DFT results

When an m-ZrO$_{2}$ (001) slab in vacuum (P21/c, 6 cation layers) (2×1 surface cell, unpassivated surfaces, 2 Sm_Zr and 1 V_O per 54 Å² supercell, dopants in the central layers of the slab) is calculated with r²SCAN on r²SCAN+rVV10 geometries (remark: not checked against measurements; the doped film is only metastable; includes a rearrangement of a face), the Sm doping energy relative to bixbyite Sm$_{2}$O$_{3}$ as reactant and monoclinic ZrO$_{2}$ as product is 0.352 eV per Sm and the absolute change on doping in the vacuum-level difference between the two faces is 0.58 eV.